Computed values

Q: What does scalar-relativistic r2SCAN give for an isolated neutral Kr–Ir atom pair (spin-polarized (unrestricted), lowest state found)?
A: The expectation value of S² (1.4 Å apart) is 0.76, the expectation value of S² (1.5 Å apart) is 0.76, the expectation value of S² (1.6 Å apart) is 0.76, the expectation value of S² (1.8 Å apart) is 0.76, the expectation value of S² (2 Å apart) is 0.76 and the expectation value of S² (2.2 Å apart) is 0.80.

Q: What does RPBE + transition-state theory with r2SCAN vibrations give for the Al adatom on Al/Mo-terminated A15 Mo3Al(100) (unreconstructed surface, lowest-energy termination) (remark: the same calculation in r2SCAN missed its lab check on pure metals' adatoms; this ideal face wouldn't be stable in equilibrium)?
A: The log10 of the defect's own diffusion coefficient in cm²/s at 300 °C (along the slower of two perpendicular surface axes) is -11.5.

Task: estimate the r2SCAN + Landauer transport result for TiSi<sub>2</sub> (C54) (130) twin boundary (a-axis shortest, c-axis longest) (remark: this method missed its lab check on pure metals' clean boundaries).
Answer: specific resistance 2.01 fΩ m², mean electron reflection probability 55.7 % and Landauer conductance per area 0.2768 ×10¹⁵ S/m²

Q: What does binary-encounter-Bethe (BEB) theory on Hartree-Fock orbitals with an ωB97M-V threshold give for gaseous MoCl5(NHMe2) (name: pentachloro(dimethylamine)molybdenum) (remark: not checked against measurements; its ionization threshold is unsure; Hartree-Fock's electronic state may differ from DFT's)?
A: The peak total electron-impact ionization cross section is 26.4 Å² and the electron energy at the peak of the ionization cross section is 74 eV.

Q: What does HSE06 ΔSCF on r2SCAN geometries give for an O atom (of a hydroxyl; neighbours In at 2.18 Å (which has 5 O), In at 2.20 Å (5 O), Zn at 2.45 Å (4 O); H at 0.990 Å; 0.99 Å from the defect) at an O vacancy holding two H (charge +2; as one H on metal and a hydroxyl; the missing O was bonded to 2 In and 2 Ga; nearest metals Ga at 1.8 Å, In at 2.0 Å, Ga at 2.4 Å, In at 2.6 Å and In at 3.7 Å) in amorphous InGaZnO4 (cooled at 270 K/ps) (remark: a learned potential made the glass; without the cell's charged background, about 0.2 eV higher per unit of positive charge)?
A: The core-level O 1s binding-energy shift (relative to its element's mean in the defect-free film) is 1.50 eV.

Task: estimate the r2SCAN result for a P-on-Al substitution (P<sub>Al</sub>) in w-AlN (charge state -2) (remark: such values missed their lab check).
Answer: initial-state N 1s binding-energy shift from the perfect crystal (one atom 5.0 Å from the defect's centre) -1.26 eV

Q: What does r2SCAN + Boltzmann transport with a constant mean free path give for Ge5 La2 Ru3 (#72) (at the r2SCAN equilibrium geometry, lattice constants ordered c < a < b) (remark: this method missed its lab check; the bands' parts of the mean Hall coefficient nearly cancel, so unequal scattering could change even its sign; so anisotropic that a polycrystal's value can lie far from the mean)?
A: The apparent carrier density from the size of the mean Hall coefficient at 295 K is 0.313 ×10²² cm⁻³ and the Hall mobility at 295 K per nm of mean free path is 2.61 cm²/(V s).

Q: What does HSE06 on r2SCAN geometries give for an O atom (bonded to 2 In and 1 Ga; 2.68 Å from the defect) at interstitial H (charge -1; as a hydroxyl; nearest metals Ga at 2.4 Å, Ga at 2.5 Å, In at 2.7 Å, In at 2.7 Å and Ga at 2.7 Å) in amorphous InGaO_x (In/Ga = 1/1) (remark: such values missed their lab check; a learned potential made the glass; metals trap two of the electrons, and in HSE06 such forms are almost never as stable as charge +1; includes a lasting rearrangement of the glass)?
A: The quadrupole coupling C_Q of ¹⁷O is 4.72 MHz.

Q: What does B2GP-PLYP-D3(BJ)//ωB97X-D3(BJ) give for gaseous WOCl2 (name: dichlorooxotungsten) (remark: the singlet is spin-contaminated, so the true gap may differ much; a ground state's spin is unsure)?
A: The electronic energy of the singlet relative to the triplet is 0.04 eV.

Task: estimate the ωB97M-V//ωB97X-D3(BJ) result for an intermediate complex in the ligand exchange YCl<sub>3</sub> + Al(CH<sub>3</sub>)<sub>3</sub> → Y(CH<sub>3</sub>)Cl<sub>2</sub> + Al(CH<sub>3</sub>)<sub>2</sub>Cl in the gas phase (spin singlet, original and newly formed bonds coexisting) (remark: not checked against measurements).
Answer: enthalpy at 298 K relative to the separated reactants -137.0 kJ/mol

Task: estimate the LAK on r2SCAN geometries result for an O atom (bonded to 3 Zn; to 1 In and 3 Zn without the defect; 1.82 Å from the defect) at interstitial H (charge -1; as a hydroxyl; nearest metals Zn at 2.6 Å, In at 2.7 Å, In at 2.8 Å, Zn at 2.9 Å and Zn at 2.9 Å) in amorphous InZnO_x (In/Zn = 1/3) (remark: such values missed their lab check; a learned potential made the glass; it may ionize in a larger cell; metals trap two of the electrons, and in HSE06 such forms are almost never as stable as charge +1).
Answer: quadrupole coupling C_Q of ¹⁷O 2.15 MHz

Q: What does r2SCAN+rVV10 give for the reaction O-SiMe3* + ZnEt2 → O-ZnEt* + SiMe3Et (inhibitor's displacement; following O-H* + SiMe3(NMe2) → O-SiMe3* + HNMe2; the grafted Si is bonded to one O of the surface) on hydroxylated α-cristobalite SiO<sub>2</sub>(101) with 4.9 single silanols per nm² (1.63 nm² simulation cell)?
A: The length of the new Zn-O bond in the product is 1.80 Å.

Task: estimate the binary-encounter-Bethe (BEB) theory on Hartree-Fock orbitals with an ωB97M-V threshold result for gaseous InCl2(PH3) (name: dichloro(phosphine)indium) (remark: not checked against measurements).
Answer: total electron-impact ionization cross section at 70 eV 14.8 Å², total electron-impact ionization cross section at 100 eV 14.2 Å², total electron-impact ionization cross section at 200 eV 11.1 Å², total electron-impact ionization cross section at 500 eV 6.47 Å² and total electron-impact ionization cross section at 1000 eV 3.93 Å²

Task: estimate the PBEsol ΔSCF on r2SCAN+rVV10 geometries result for a Zr atom (in C9H17N2Zr; bonded to 2 N and 5 C, and to 3 O of the surface) of the adsorbed product of the step O-H* + ZrCp(NMe2)3 → O-Zr(C5H5)(NMe2)2* + HNMe2 on hydroxyl-terminated α-Al<sub>2</sub>O<sub>3</sub>(0001) at a bridging OH coverage of 15.3 nm⁻² (adsorbed at an areal density of 0.73/nm²) (remark: not checked against measurements; the product may have lower forms; less sure for a transition metal in a compound).
Answer: core-level Zr 3d5/2 binding-energy shift (relative to Zr bonded to 3 N and 5 C in gaseous ZrCp(NMe2)3) -0.40 eV

Task: estimate the rev-vdW-DF2 result for I in place of one Rh atom 0.2 Å below the Al/Rh-terminated RhAl(110) surface (I relaxes off the site) (remark: this method missed its lab check on pure metals).
Answer: substitution energy (I taken from gaseous HI minus ½ H2, Rh returned to solid Rh) -0.34 eV and segregation energy (from the like site 4.3 Å deep, negative if this site is favored) -7.11 eV

Task: estimate the r2SCAN+rVV10 result for a regular Si-N bond near the interface of nitrided SiO2 on Si(001) (1.5 Å into the amorphous SiO2 from interface 1, total charge 0, reaction: Si-N + H2 → Si-H + H-N) (remark: one path at one site in one model; may include a change elsewhere in the stack; not checked against measurements).
Answer: reverse barrier 1.76 eV

Task: estimate the B2GP-PLYP-D3(BJ)//ωB97X-D3(BJ) result for the reaction C<sub>6</sub>F<sub>14</sub>(g) → CF<sub>3</sub>CF<sub>2</sub>CF<sub>2</sub>CF<sub>2</sub>CF<sub>2</sub>CF<sub>2</sub>(g) + F(g) (parent molecule: perfluorohexane) (remark: not checked against measurements).
Answer: bond dissociation energy at 0 K 5.17 eV

Task: estimate the r2SCAN+rVV10 result for HfO<sub>2</sub> with the monoclinic P21/c structure and dual cation substitution by Al (12.5%) and Nb (12.5%) (fully relaxed, single Hf<sub>24</sub>Al<sub>4</sub>Nb<sub>4</sub>O<sub>64</sub> SQS) (remark: not checked against measurements).
Answer: shortest edge of the pseudocubic cell 5.036 Å, middle edge of the pseudocubic cell 5.065 Å and longest edge of the pseudocubic cell 5.276 Å

Task: estimate the HSE06 result for a Pd substitutional (Pd<sub>Si</sub>) in c-Si (charge -1, spin 1/2, about C1 symmetry, nucleus: Si with 4 Si at 2.34 to 2.36 Å, 3.85 Å from the atom with the most spin) (remark: not the lowest state that a search found; the ground state is unsure; rough, as it's sensitive to the k-mesh; the isotropic part lacks core polarization).
Answer: isotropic ²⁹Si hyperfine coupling a -24.8 MHz and axial ²⁹Si hyperfine coupling b (A∥ = a + 2b) -3.46 MHz

Task: estimate the rev-vdW-DF2//r2SCAN+rVV10 result for tetrakis(dimethylamido)hafnium adsorbed on a full inhibitor layer of butylphosphonic acid (bound by BuPO3H2 + OH* → PC4H10O3* + H2O; 5.6 per nm²) on Cu2O(100) with 5.6 bridging OH per nm² (a model of copper's native oxide) (1.43 nm² cell) (remark: not checked against measurements).
Answer: molecular adsorption energy (negative if bound) -0.49 eV

Q: What does LDA give for erbium-doped TiO<sub>2</sub> anatase (2 Er in place of titanium and 1 vacant oxygen site in 12 formula units) (minimum-energy configuration among those examined, symmetry P1, at zero applied stress, ideal anatase axes ordered a ≤ b) (remark: the same calculation in PBEsol on the r2SCAN+rVV10 structure missed its lab check)?
A: The optical permittivity along a is 5.94, the optical permittivity along b is 5.46 and the optical permittivity along c is 5.42.

Q: What does rev-vdW-DF2 give for Al(CH<sub>3</sub>)<sub>2</sub>ClF* → Al(CH<sub>3</sub>)ClF* + CH<sub>3</sub>* on Al-terminated Al<sub>3</sub>Ta(110) (remark: this method puts whole depositions too far uphill)?
A: The reaction energy (each species adsorbed separately) is -0.22 eV.

Task: estimate the ωB97X-D3(BJ) result for gaseous SnCl(OMe)⁺ (doublet, cation of: chloro(methoxo)tin).
Answer: Sn-Cl distance 2.290 Å, Sn-O distance 2.295 Å and Cl-Sn-O angle 87 degrees

Task: estimate the RPBE ΔSCF on r2SCAN+rVV10 geometries result for a C atom (bonded to H, O and 2 C) of intact adsorbed iPrOH on bare Pnma-NiSi(010) (shortest cell edge along b) (adsorbed at an areal density of 0.89/nm²) (remark: not checked against measurements; the thin slab distorts; the surface is metastable, as it has a lower form).
Answer: core-level C 1s binding-energy shift (relative to C bonded to H, O and 2 C in gaseous iPrOH, after adding the adsorbate-free surface's work function) -0.56 eV

Q: What does PBE0-D3(BJ)//ωB97X-D3(BJ) give for the gas-phase ion-pair formation e⁻ + ZnF(acac) → Zn(acac)⁺ + F⁻ + e⁻ (acac: acetylacetonato) (remark: not checked against measurements)?
A: The thermochemical threshold energy at 0 K is 8.77 eV.

Task: estimate the rev-vdW-DF2//r2SCAN+rVV10 result for the reaction Sc* + 3 F* + 3 Hacac(g) → Sc vacancy + Sc(acac)3(g) + 3 HF(g) at a top Sc atom (originally bonded to 5 F) on ScF<sub>3</sub>(100) surface at its five-coordinated site (in-plane supercell area: 1.62 nm2) (remark: r2SCAN+rVV10 missed its lab check on which materials etch; the vacancy's form may be peculiar to r2SCAN+rVV10).
Answer: overall reaction energy per atom removed 4.07 eV

Task: estimate the transition-state theory on ωB97M-V//r2SCAN+rVV10 result for the reaction NH2* + Si(OH)(OtBu)3 → C12H27O4Si* + NH3 (Si(OH)(OtBu)3 = tris(tert-butoxy)(hydroxy)silane) on amorphous Si<sub>3</sub>N<sub>4</sub> with surface densities of 4.3 NH<sub>2</sub> and 4.3 NH per nm² (1.16 nm² supercell, gas pressure 10 Pa) (remark: r2SCAN+rVV10 missed its lab check on sticking probabilities; a lower path may exist; crowded by its periodic images; its edge-sharing tetrahedra may be unusually reactive; one patch of a glass that a learned potential made; the slab has a lower form; with estimated vibrations).
Answer: log10 of the net rate per site in s⁻¹, ignoring competing reactions (150 °C) -3.0, log10 of the net rate per site in s⁻¹, ignoring competing reactions (250 °C) -2.0, log10 of the net rate per site in s⁻¹, ignoring competing reactions (350 °C) -2.4 and log10 of the net rate per site in s⁻¹, ignoring competing reactions (450 °C) -2.7

Q: What does RPBE//rev-vdW-DF2 give for *Zn(C<sub>2</sub>H<sub>5</sub>)F → *Zn(C<sub>2</sub>H<sub>5</sub>) + *F over W(110) (remark: this method puts whole depositions too far uphill; an adsorbate has partly split)?
A: The reaction energy (each species adsorbed separately) is -0.10 eV.

Task: estimate the HSE06 result for the chlorine-on-oxygen substitutional defect in amorphous indium-gallium-zinc oxide (In:Ga:Zn molar ratio of 2:3:1) (O site, pre-defect bonds 1.94/2.06 Å to Ga and 2.23/2.37 Å to In, E<sub>F</sub> = E<sub>C</sub>, vs. ½Cl<sub>2</sub> and ½O<sub>2</sub>) (remark: a learned potential made the glass; not checked against measurements; one site in one model).
Answer: formation energy (charge +1) 2.12 eV

Task: estimate the PBE0-D3(BJ)/SMD//B3LYP-D4 result for the aqueous oxidation of the Si-Si bond of Si(SiH3)(CH3)(OH)-SiH3 (a cluster model of silicon with carbon) by H2O2 (3 additional explicit water molecules, 1 M etchant, stepwise oxidation) (remark: this method missed its lab check).
Answer: Gibbs energy of the reactant complex relative to the separated reactants (25 °C) 19.9 kJ/mol, Gibbs energy of the first transition state relative to the separated reactants (Si-O forms and 2 H transfers, 25 °C) 102.6 kJ/mol, Gibbs energy of the intermediate relative to the separated reactants (adduct, 25 °C) 93.1 kJ/mol, Gibbs energy of the second transition state relative to the separated reactants (Si-O forms, Si-Si breaks, O-O breaks and 2 H transfers, 25 °C) 106.4 kJ/mol and Gibbs energy of the product complex relative to the separated reactants (25 °C) -491.7 kJ/mol

Q: What does HSE06 on r2SCAN+rVV10 geometries give for a free-standing (111) film of 3 cation layers cut from polar orthorhombic (Pca21) Hf0.5Zr0.5O2 (polar axis c, Hf and Zr in alternate planes, with 1 × (F⁻ added on the positive face and O replaced by F on the negative face) per 45 Å² cell) (remark: not checked against measurements; the k-mesh can miss a band edge)?
A: The ionisation energy (polarization's positive face) is 8.13 eV, the ionisation energy (polarization's negative face) is 7.70 eV, the electron affinity (polarization's positive face) is 2.71 eV, the electron affinity (polarization's negative face) is 2.28 eV and the computed band gap (counting any surface states) is 5.42 eV.

Task: estimate the r2SCAN+rVV10 result for bixbyite-type In<sub>2</sub>O<sub>3</sub>(111) with 0.6 HF per nm² adsorbed on the clean surface (in-plane supercell area: 1.78 nm2).
Answer: mean Bader charge (added H bonded to 1 O) 0.59 e and mean H-O bond length (added H bonded to 1 O) 0.964 Å